Computed values

Mg3ZnO4 [P4/mmm] (at 5 GPa) was studied in r²SCAN, where its computed band gap equals 3.56 eV. Al$_3$GaO$_6$ [R3] (+1% strain applied along the [0001] axis) was studied in GGA-PBEsol, where its volume equals 8.9 Å³ per atom. HfPd2 [I4/mmm] (+2.4% biaxial strain in the (001) plane) was studied in r²SCAN (remark: without LO-TO splitting), where its top optical phonon equals 192 cm⁻¹. In the lab, CrB2 (P6/mmm) at ambient pressure shows a density of 5.22 g/cm³ (pycnometry). Within GGA-PBEsol, chromium diboride (CrB$_2$) [P6$_3$/mmc] (under 8 GPa pressure) is found to have a lattice constant a of 2.869 Å, a lattice constant c of 12.59 Å, a density of 5.450 g/cm³, a mean distance to the nearest neighbour of 1.836 Å and a mean distance from the Cr site to its 10 nearest neighbours of 2.163 Å. Within r²SCAN, K2PtH4 [I4/mmm] (-2.4% uniaxial strain along [100]) is found to have a computed band gap of 2.97 eV. Within PET-OMat-S (machine-learned potential), PtNaRbI$_6$ [F$\bar{4}$3m] is found to have an energy of formation of -0.80 eV per atom. NiMoRu$_2$ [P2/m] was studied in GGA-PBEsol, where its density of states within about 0.2 eV of the Fermi level equals 1.143 states/eV per atom and its mean Fermi velocity equals 2.878 10⁵ m/s. the indium gallium aluminum nitride In2GaAlN4 [P3m1] (external pressure of 3 GPa) was studied in GGA-PBEsol, where its computed smallest direct gap equals 0.589 eV. Within GGA-PBE, WSiO$_4$ [I$\bar{4}$m2] is found to have a density of 4.335 g/cm³, a mean distance to the nearest neighbour of 1.675 Å, a lattice constant a of 6.311 Å, a lattice constant c of 5.308 Å and a mean distance from the W site to its 4 nearest neighbours of 1.877 Å. TiSiC$_2$ [P6$_3$mc] was studied in SevenNet-l3i5 (machine-learned potential), where its bulk modulus equals 165 GPa. WRuCN [P3m1] was studied in r²SCAN, where its energy of formation equals 0.08 eV per atom. ZnCu$_2$Ga [P4/mmm] was studied in optB86b-vdW, where its energy of formation equals -0.07 eV per atom.